ScAuAl2 (Cmcm, No. 63) / r²SCAN / optical absorption per unit volume of a small spherical particle in water between 400 and 700 nm 15 μm²/μm³ / optical absorption per unit volume of a small spherical particle in water between 700 and 1350 nm 5.9 μm²/μm³